formula, symmetry, theory, largest longitudinal e [C/m²], largest longitudinal d [pC/N], largest shear d [pC/N], size of hydrostatic d [pC/N], largest longitudinal g [mV m/N], largest thickness coupling k2 [%]
tetragonal CdSb2, I4122, r2SCAN+rVV10 and r2SCAN, 0.00, 0.0, 6.4, 0.0, 0.0, 0.0